First-principles data

When Sc5Ru (C2/m) is calculated with r²SCAN, the single-crystal elastic constant C44 is 40.1 GPa, the single-crystal elastic constant C55 is 33.4 GPa, the single-crystal elastic constant C66 is 39.4 GPa, the single-crystal elastic constant C15 is -3.7 GPa, the single-crystal elastic constant C25 is -6.2 GPa and the single-crystal elastic constant C35 is 7.0 GPa.

We ran r2SCAN with spin–orbit coupling on monoclinic VRh2Pt8 (C2/m, monoclinic) and found that its magnetic anisotropy constant K is 2.66 MJ/m³, its magnetocrystalline anisotropy energy is 0.90 meV per magnetic atom and its magnetization due to electron spin is 0.10 T.

When cubic LiRa2AtO6 (Fm-3m, cubic) is calculated with r2SCAN shifted to the HSE06 gap, the α at 589 nm (direct transitions only) is 0.00 per μm and the η_max of an ideal 0.5 μm thick solar cell (direct transitions only) is 6.9 %.

We ran r2SCAN+rVV10 shifted to the HSE06 gap on orthorhombic RbLaCdTe3 (Cmcm, orthorhombic) and found that its calculated absorption threshold measured from the band-gap energy is 0.19 eV, its photon energy at which the direct absorption coefficient reaches 10 μm⁻¹ is 2.95 eV, its α at 589 nm (direct transitions only) is 0.00 per μm and its η_max of an ideal 0.5 μm thick solar cell (direct transitions only) is 10.8 %.

We ran r²SCAN on tetragonal Ti5Ta2FeCo2 (P4/mbm, tetragonal) and found that its average Bader charge of Ti is 1.14 e, its average Bader charge of Ta is -0.20 e, its average Bader charge of Fe is -1.70 e and its average Bader charge of Co is -1.81 e.

We ran HSE on monoclinic C4H4BaO6 (P2_1/c, monoclinic) and found that its calculated band gap E_g is 6.36 eV.

We ran r2SCAN+rVV10 on C8H8AgN3O3 (P-1) and found that its E_form is -0.24 eV/atom.

When tetragonal La2Ag3 (I4/mmm, tetragonal) is calculated with r²SCAN, the V/N is 25.5 Å³ per atom.

We ran HSE on triclinic Ag5F7 (P-1, triclinic) and found that its size of the largest magnetic moment inside any silver atomic sphere is 0.57 Bohr magnetons and its size of the largest magnetic moment inside any fluorine atomic sphere is 0.15 Bohr magnetons.

When orthorhombic VRu3 (Pmm2, orthorhombic) is calculated with r²SCAN, the volume-normalized absorption cross section of a small nanosphere in water (400–700 nm) is 6.2 μm²/μm³ and the volume-normalized absorption cross section of a small nanosphere in water (700–1350 nm) is 2.6 μm²/μm³.

We ran r²SCAN on tetragonal Sc3Si (P4_2/n, tetragonal) and found that its E_form is -0.50 eV/atom.

We ran r²SCAN on hexagonal Ti6ZnSe2 (P-62m, hexagonal) and found that its V/N is 16.0 Å³ per atom.